DFT results

amorphous In-Ga-Zn-O (In:Ga:Zn = 3:1:2), In atom (bonded to 5 O at 2.04 to 2.18 Å), melt-quench model no. 5, without defects
functional: r2SCAN
remark: such values missed their lab check, which had only other elements; a learned potential made the glass
¹¹⁵In NQCC (C_Q): -187 MHz
electric field gradient asymmetry parameter: 0.29

a-InGaZnO4 model prepared by cooling at 3 K/ps, In atom (bonded to 5 O; 2.69 Å from the defect) at interstitial H (charge +1; as a hydroxyl; nearest metals In at 2.5 Å, In at 2.7 Å, In at 2.7 Å, Zn at 2.7 Å and Ga at 2.7 Å)
functional: LAK on r²SCAN geometries
remark: such values missed their lab check, which had only other elements; a learned potential made the glass
¹¹⁵In NQCC (C_Q): 365 MHz

amorphous In-Ga-Zn oxide (In:Ga:Zn = 2:1:2), In atom (bonded to 4 O; to 5 O without the defect; 3.95 Å from the defect) at interstitial H (charge -1; as H on metal; nearest metals Zn at 1.6 Å, In at 2.1 Å, Zn at 2.5 Å, Ga at 2.5 Å and Zn at 3.2 Å)
functional: r2SCAN
remark: such values missed their lab check, which had only other elements; a learned potential made the glass; usually not the lowest form at this charge; includes a lasting rearrangement of the glass
¹¹⁵In NQCC (C_Q): 263 MHz
electric field gradient asymmetry parameter: 0.41

amorphous In-Ga-Zn-O (In:Ga:Zn = 2:2:1), In atom (bonded to 6 O at 2.12 to 2.34 Å) (the lower in coupling of 2 such), melt-quench model no. 7, without defects
functional: HSE06 on r²SCAN geometries
remark: such values missed their lab check, which had only other elements; a learned potential made the glass
¹¹⁵In NQCC (C_Q): 131 MHz

amorphous In-Ga-Zn-O (In:Ga:Zn = 2:1:1), In atom (bonded to 5 O at 2.03 to 2.31 Å), melt-quench model no. 1, without defects
functional: r2SCAN
remark: such values missed their lab check, which had only other elements; a learned potential made the glass
¹¹⁵In NQCC (C_Q): -118 MHz
electric field gradient asymmetry parameter: 0.66

amorphous In-Ga-Zn-O (In:Ga:Zn = 5:1:3), In atom (bonded to 5 O; 3.33 Å from the defect) at interstitial H (charge +1; as a hydroxyl; nearest metals In at 2.5 Å, In at 2.6 Å, In at 2.7 Å, In at 2.7 Å and In at 3.0 Å)
functional: LAK on r²SCAN geometries
remark: such values missed their lab check, which had only other elements; a learned potential made the glass; the sign means little, as η is near 1
¹¹⁵In NQCC (C_Q): -215 MHz

amorphous In-Ga-Zn-O (In:Ga:Zn = 5:1:6), In atom (bonded to 5 O; 3.65 Å from the defect) at an O vacancy (charge 0; the missing O was bonded to 1 In, 1 Ga and 2 Zn; nearest metals Ga at 1.7 Å, In at 1.8 Å, Zn at 1.9 Å, Zn at 2.8 Å and Zn at 2.9 Å)
functional: r2SCAN
remark: such values missed their lab check, which had only other elements; a learned potential made the glass
¹¹⁵In NQCC (C_Q): 222 MHz
electric field gradient asymmetry parameter: 0.47

amorphous In-Zn oxide (In:Zn = 1:1), In atom (bonded to 6 O; to 5 O without the defect; 3.55 Å from the defect) at an O vacancy holding one H (charge +1; as H on metal; the missing O was bonded to 4 In; nearest metals In at 2.1 Å, In at 2.1 Å, In at 2.4 Å, In at 2.5 Å and In at 3.6 Å)
functional: r2SCAN
remark: such values missed their lab check, which had only other elements; a learned potential made the glass
¹¹⁵In NQCC (C_Q): 170 MHz
electric field gradient asymmetry parameter: 0.52

amorphous In-Ga-Zn-O (In:Ga:Zn = 1:2:1), In atom (bonded to 5 O; 3.45 Å from the defect) at interstitial H (charge -1; as H on metal; nearest metals Zn at 1.7 Å, Ga at 1.9 Å, Zn at 2.6 Å, Ga at 2.9 Å and In at 3.0 Å)
functional: r2SCAN
remark: such values missed their lab check, which had only other elements; a learned potential made the glass; usually not the lowest form at this charge; includes a lasting rearrangement of the glass; the sign means little, as η is near 1
¹¹⁵In NQCC (C_Q): -101 MHz
electric field gradient asymmetry parameter: 0.92

amorphous In-Ga-Zn oxide (In:Ga:Zn = 2:1:3), In atom (bonded to 6 O; 2.54 Å from the defect) at interstitial H (charge -1; as a hydroxyl; nearest metals Ga at 2.4 Å, Zn at 2.5 Å, Zn at 2.5 Å, In at 2.5 Å and Zn at 2.6 Å)
functional: LAK on r²SCAN geometries
remark: such values missed their lab check, which had only other elements; a learned potential made the glass; it may ionize in a larger cell; metals trap two of the electrons, and in HSE06 such forms are almost never as stable as charge +1; includes a lasting rearrangement of the glass
¹¹⁵In NQCC (C_Q): 167 MHz

amorphous indium gallium oxide with an atomic In:Ga ratio of 3:1, In atom (bonded to 4 O at 2.06 to 2.13 Å), melt-quench model no. 1, without defects
functional: HSE06 on r²SCAN geometries
remark: such values missed their lab check, which had only other elements; a learned potential made the glass
¹¹⁵In NQCC (C_Q): -196 MHz

amorphous In-Ga-Zn-O (In:Ga:Zn = 3:1:1), In atom (neighbours O at 2.11, 2.13, 2.16, 2.16, 2.17 and 2.33 Å; nearest metal Zn at 3.11 Å; 2.46 Å from the defect) at interstitial H (charge +1; as a hydroxyl; nearest metals In at 2.4 Å, In at 2.5 Å, In at 2.6 Å, Ga at 3.1 Å and In at 3.1 Å)
functional: r2SCAN
remark: such values missed their lab check, which had only other elements; a learned potential made the glass
¹¹⁵In NQCC (C_Q): -151 MHz
electric field gradient asymmetry parameter: 0.71